Hf₃Si₃N₈ [#166]
functional: PET-OMat-S+D3(BJ) (machine-learned potential)
second-order elastic constant C44: 63.15 GPa
isotropic Poisson ratio (VRH): 0.347
longitudinal wave speed cL in a polycrystal: 6.452 km s⁻¹
polycrystalline transverse sound velocity: 3.120 km s⁻¹
Debye temperature ΘD from the average sound velocity: 473.5 K

CrTaC₂ [#166]
functional: SevenNet-0 (machine-learned potential)
second-order elastic constant C44: 112.7 GPa
isotropic Poisson ratio (VRH): 0.337
longitudinal wave speed cL in a polycrystal: 5.965 km s⁻¹
polycrystalline transverse sound velocity: 2.961 km s⁻¹
Debye temperature ΘD from the average sound velocity: 458.7 K

In2GaAlO6 [P-6m2]
functional: SevenNet-l3i5 (machine-learned potential)
second-order elastic constant C44: 95.68 GPa
isotropic Poisson ratio (VRH): 0.305
longitudinal wave speed cL in a polycrystal: 6.726 km s⁻¹
polycrystalline transverse sound velocity: 3.560 km s⁻¹
Debye temperature ΘD from the average sound velocity: 522.9 K

PbSi₄C₅ [#160]
functional: PET-OMat-S (machine-learned potential)
second-order elastic constant C44: 106.8 GPa

BaMg₂Bi₂ [#164]
functional: MACE-MPA-0 (machine-learned potential)
second-order elastic constant C44: 23.59 GPa
isotropic Poisson ratio (VRH): 0.256
longitudinal wave speed cL in a polycrystal: 3.236 km s⁻¹
polycrystalline transverse sound velocity: 1.854 km s⁻¹
Debye temperature ΘD from the average sound velocity: 188.1 K

Ga₂InSb₃ [#156]
functional: DFT (PBEsol)
second-order elastic constant C44: 23.60 GPa
isotropic Poisson ratio (VRH): 0.274
Vickers hardness (empirical model): 3.943 GPa
longitudinal wave speed cL in a polycrystal: 3.859 km s⁻¹
polycrystalline transverse sound velocity: 2.153 km s⁻¹
Debye temperature ΘD from the average sound velocity: 228.6 K

Ni₂NH [#115]
functional: PET-OMAD-S (machine-learned potential)
second-order elastic constant C44: 46.94 GPa
isotropic Poisson ratio (VRH): 0.348
longitudinal wave speed cL in a polycrystal: 6.092 km s⁻¹
polycrystalline transverse sound velocity: 2.943 km s⁻¹
Debye temperature ΘD from the average sound velocity: 492.7 K

ScSb [#225], on the lattice of ScBi
functional: DFT (PBE)
second-order elastic constant C44: 23.59 GPa

MgAl₂HfO₆ [#123]
functional: MACE-MPA-0 (machine-learned potential)
second-order elastic constant C44: 116.7 GPa
isotropic Poisson ratio (VRH): 0.251
longitudinal wave speed cL in a polycrystal: 7.695 km s⁻¹
polycrystalline transverse sound velocity: 4.435 km s⁻¹
Debye temperature ΘD from the average sound velocity: 687.1 K

Al2PAs [P-4m2]
functional: SevenNet-0 (machine-learned potential)
second-order elastic constant C44: 44.62 GPa
isotropic Poisson ratio (VRH): 0.310
Vickers hardness (empirical model): 5.428 GPa
longitudinal wave speed cL in a polycrystal: 6.597 km s⁻¹
polycrystalline transverse sound velocity: 3.461 km s⁻¹
Debye temperature ΘD from the average sound velocity: 410.6 K

Mn2Fe3CoNi4 [P4mm]
functional: MACE-MPA-0 (machine-learned potential)
second-order elastic constant C44: 120.8 GPa
isotropic Poisson ratio (VRH): 0.255
longitudinal wave speed cL in a polycrystal: 5.305 km s⁻¹
polycrystalline transverse sound velocity: 3.042 km s⁻¹
Debye temperature ΘD from the average sound velocity: 446.1 K

Ga2Al3As4Bi [R3m]
functional: SevenNet-0 (machine-learned potential)
second-order elastic constant C44: 20.81 GPa

PbSi₃C₄ [#156]
functional: MACE-MPA-0 (machine-learned potential)
second-order elastic constant C44: 74.70 GPa

CdO [#136]
functional: DFT (PBE)
second-order elastic constant C44: 15.68 GPa

LuTaO₄ [#119]
functional: MACE-MPA-0 (machine-learned potential)
second-order elastic constant C44: 31.12 GPa
isotropic Poisson ratio (VRH): 0.369
longitudinal wave speed cL in a polycrystal: 5.401 km s⁻¹
polycrystalline transverse sound velocity: 2.459 km s⁻¹
Debye temperature ΘD from the average sound velocity: 338.8 K

ordered Hf₀.₈Ti₀.₂C [#166]
functional: SevenNet-l3i5 (machine-learned potential)
second-order elastic constant C44: 187.1 GPa
isotropic Poisson ratio (VRH): 0.209
longitudinal wave speed cL in a polycrystal: 6.490 km s⁻¹
polycrystalline transverse sound velocity: 3.934 km s⁻¹
Debye temperature ΘD from the average sound velocity: 563.9 K

Mg3SeTe2 [P-3m1]
functional: PET-OMat-S (machine-learned potential)
second-order elastic constant C44: 33.67 GPa

wurtzite BeTe [P63mc]
functional: MACE-MPA-0 (machine-learned potential)
second-order elastic constant C44: 29.77 GPa

ScGaAl2N4 [P3m1]
functional: PET-MAD-S 1.6 (machine-learned potential)
second-order elastic constant C44: 54.40 GPa
isotropic Poisson ratio (VRH): 0.310
longitudinal wave speed cL in a polycrystal: 8.437 km s⁻¹
polycrystalline transverse sound velocity: 4.427 km s⁻¹
Debye temperature ΘD from the average sound velocity: 650.8 K

TiTaNi₃Al₃ [#160]
functional: PET-OMat-S (machine-learned potential)
second-order elastic constant C44: 46.20 GPa

Sn4Si [R-3m]
functional: PET-OMat-S (machine-learned potential)
second-order elastic constant C44: 20.34 GPa
isotropic Poisson ratio (VRH): 0.253
Vickers hardness (empirical model): 3.467 GPa
longitudinal wave speed cL in a polycrystal: 3.713 km s⁻¹
polycrystalline transverse sound velocity: 2.137 km s⁻¹
Debye temperature ΘD from the average sound velocity: 219.8 K

ordered Cd₀.₅Hg₀.₅Se [#156]
functional: MACE-MPA-0 (machine-learned potential)
second-order elastic constant C44: 11.28 GPa
isotropic Poisson ratio (VRH): 0.352
longitudinal wave speed cL in a polycrystal: 2.967 km s⁻¹
polycrystalline transverse sound velocity: 1.418 km s⁻¹
Debye temperature ΘD from the average sound velocity: 151.7 K

Sn₂GeS₃ [#164]
functional: PET-MAD-S 1.6 (machine-learned potential)
second-order elastic constant C44: 48.98 GPa
isotropic Poisson ratio (VRH): 0.261
longitudinal wave speed cL in a polycrystal: 4.509 km s⁻¹
polycrystalline transverse sound velocity: 2.563 km s⁻¹
Debye temperature ΘD from the average sound velocity: 298.0 K

ordered BiSbSe₀.₅Te₂.₅ [#160]
functional: MACE-MPA-0+D3(BJ) (machine-learned potential)
second-order elastic constant C44: 25.55 GPa
isotropic Poisson ratio (VRH): 0.291

hexagonal ZnTe [#186]
functional: PET-OMat-S (machine-learned potential)
second-order elastic constant C44: 17.46 GPa

ordered In₀.₅Ga₀.₅S₀.₂₅Se₀.₇₅ [#156]
functional: PET-MAD-S 1.6+D3(BJ) (machine-learned potential)
second-order elastic constant C44: 10.70 GPa

VGeSi [P4mm]
functional: MACE-MPA-0 (machine-learned potential)
second-order elastic constant C44: 116.0 GPa
isotropic Poisson ratio (VRH): 0.227
longitudinal wave speed cL in a polycrystal: 6.689 km s⁻¹
polycrystalline transverse sound velocity: 3.975 km s⁻¹
Debye temperature ΘD from the average sound velocity: 548.0 K

rhombohedral Ba₂BiSbO₆
functional: MACE-MPA-0 (machine-learned potential)
remark: doubtful: the cell is unstable against strain in DFT
second-order elastic constant C44: 49.10 GPa

SrCaRh₃O₈ [#160]
functional: MACE-MPA-0 (machine-learned potential)
second-order elastic constant C44: 30.70 GPa
isotropic Poisson ratio (VRH): 0.360
longitudinal wave speed cL in a polycrystal: 5.359 km s⁻¹
polycrystalline transverse sound velocity: 2.508 km s⁻¹
Debye temperature ΘD from the average sound velocity: 351.3 K

Ba₂AsNbO₆ [#123]
functional: MACE-MPA-0 (machine-learned potential)
second-order elastic constant C44: 59.22 GPa

ordered Sc₀.₅Al₀.₅N [#123]
functional: PET-OMat-S (machine-learned potential)
second-order elastic constant C44: 186.2 GPa

ordered HgS₀.₅Te₀.₅ [#115], on the lattice of Cd2STe
functional: Stillinger-Weber (force field)
second-order elastic constant C44: 22.22 GPa
isotropic Poisson ratio (VRH): 0.354
longitudinal wave speed cL in a polycrystal: 3.010 km s⁻¹
polycrystalline transverse sound velocity: 1.429 km s⁻¹
Debye temperature ΘD from the average sound velocity: 155.6 K